Computed values

At the harmonic transition-state theory on rev-vdW-DF2 level, the reaction Rh(C2H4)2(Cp)* + O* → Rh(C2H4)2* + cyclo[CH(O)CHCHCHCH]* on Rh(100) (remark: this method missed its lab check on barriers; an adsorbate's ring lies on the surface, and has nearly left its metal; the saddle is only one stage's, and another may be higher; DFT didn't follow the whole path) shows a common logarithm of the rate constant of the forward reaction in s⁻¹ per site, at 200 °C and unit coverages of -1.6, a common logarithm of the rate constant of the forward reaction in s⁻¹ per site, at 300 °C and unit coverages of 0.7 and a common logarithm of the rate constant of the forward reaction in s⁻¹ per site, at 400 °C and unit coverages of 2.3. According to rev-vdW-DF2//r2SCAN+rVV10, the etch step Cl(g) → Cl (on its neighbour Si), with none of the surface's bonds parted (the first reaction of Cl• near the Si-Si back bond of (*GeCl)(*Si)2SiCl) on Si0.5Ge0.5(100)-(2×1), with one Cl on each dimer atom (near the site: one Si atom starts bonded to Si at 2.35, Ge at 2.38, Ge at 2.40, Ge at 2.40 Å, 1.22 nm² cell) (remark: r2SCAN+rVV10 missed its lab check on barriers; another bond may react more easily; its electronic state is in doubt; one random arrangement of the alloy; semilocal DFT tends to lower or remove radicals' barriers; the etchant has already bound at the start; the saddle covers only part of the step; the saddle may be that of another motion) has a reverse reaction barrier of 0.22 eV. According to HSE06, a Ca_Al center in AlN (charge 0, spin 1/2, about Cs symmetry, nucleus: Ca with 5 N at 2.18 to 2.91 Å, part of the defect, 2.22 Å from the atom with the most spin) (remark: the isotropic part lacks core polarization) has an isotropic ⁴³Ca hyperfine coupling a of -12.6 MHz and an anisotropic ⁴³Ca hyperfine constant b (A∥ = a + 2b) of -8.32 MHz. At the r2SCAN level, a Ga atom (bonded to 5 O; to 4 O without the defect; 2.47 Å from the defect) at interstitial H (charge -1; as a hydroxyl; nearest metals Ga at 2.5 Å, In at 2.7 Å, Ga at 2.9 Å, In at 2.9 Å and Ga at 3.1 Å) in amorphous In-Ga-Zn-O (In:Ga:Zn = 2:3:1) (remark: such values missed their lab check; a learned potential made the glass; metals trap two of the electrons, and in HSE06 such forms are almost never as stable as charge +1) shows a NQCC C_Q for Ga-71 of 27.8 MHz and a η (EFG) of 0.74. At the HSE06-D3(BJ) on r2SCAN+rVV10 geometries level, a bilayer of GaSe-type GaInSe2 (Se-Ga-In-Se from the bottom) on GaSe-type GaInSe2 (Se-In-Ga-Se from the bottom) in AbbA AbbA stacking (stacking listed bottom to top, anions in uppercase) (remark: not checked against measurements; sensitive to the layer spacing, which this method didn't relax) shows a total energy minus that of the AbbA BccB stacking sequence of 122.18 meV per unit cell. At the PBEsol ΔSCF on r2SCAN geometries level, a nearest-neighbor Se_As–Si_As pair in GaAs (charge 0, atom: Si with 4 Ga at 2.37 to 2.38 Å, part of the defect) (remark: such values missed their lab check; one k-point can split like atoms by about 0.3 eV; the frozen core may make Si's shifts 10 to 20% too large; less sure, as charge may have moved towards the hole) shows a Si 2p BE shift referenced to the silicon-on-gallium defect with charge +1 of -2.42 eV. At the r2SCAN level, a near-interface V_Si in the Si(001)/SiO2 system, interface model 3 (0.5 Å deep on the Si side of interface 1, 4 Si bonds at the site) (remark: one site in one model; shallow levels aren't counted; includes a wider rearrangement of the stack) shows a stable charge state throughout the Si band gap of 0.00 e. At the r2SCAN ΔSCF level, the O atom (of those within 4 Å) whose 1s level changes most at an O vacancy holding one H (charge +1) in amorphous In-Zn oxide (In:Zn = 1:5) (remark: not checked against measurements; a learned potential made the glass; some sites include a lasting rearrangement of the glass) shows a 1-standard-deviation spread of the O 1s XPS chemical shift over 19 sites of 0.37 eV.